Crystal	Space group	Functional	DOS within ~0.2 eV of EF [states/eV per atom]
hexagonal Y₃RhPd₂Ga₃	No. 189	DFT-PBEsol	0.697